Calculated properties

formula; case; theory; net μ_spin per cell [μ_B]; maximum local spin moment [μ_B]
wurtzstannite Cu2ZnSiSe4; substitutional Fe on the Cu site, 1 in 8; r2SCAN+rVV10; 3; 2.693